* rutile TiO2 in P42/mnm: PET-MAD-S 1.6 (machine-learned potential) shear modulus (Hill average) 118.0 GPa, Young's modulus (Hill average) 299.6 GPa, elastic constant C11 278.9 GPa, elastic constant C12 173.8 GPa, elastic constant C13 151.0 GPa, elastic constant C33 477.7 GPa [experiment: shear modulus 111.5 GPa (polycrystal, 298 K, density 4250 kg/m3, read from graph), Young's modulus 290 GPa (rutile), C11 273 GPa (rutile, single crystal, 293 K), C12 176 GPa (rutile, single crystal, 293 K), C13 149 GPa (rutile, single crystal, 293 K), C33 484 GPa (rutile, single crystal, 293 K)]
* Ga6AlN3As4 in R3m: PET-OMat-S (machine-learned potential) shear modulus (Hill average) 38.72 GPa, Young's modulus (Hill average) 99.74 GPa, elastic constant C11 121.1 GPa, elastic constant C12 54.04 GPa, elastic constant C13 45.27 GPa, elastic constant C33 181.7 GPa